## ordered ZnTe0.25Se0.75 (space group R-3m, #166)
sX-LDA results
remark: doubtful: it includes the strain energy of another functional's geometry
alloy formation enthalpy from the R-3m parent compounds ZnTe and ZnSe: 4.732 meV per atom

## ordered ZnTe0.375Se0.625 (space group Cm, #8)
sX-LDA results
remark: doubtful: it includes the strain energy of another functional's geometry
alloy formation enthalpy from the R-3m parent compounds ZnTe and ZnSe: 9.342 meV per atom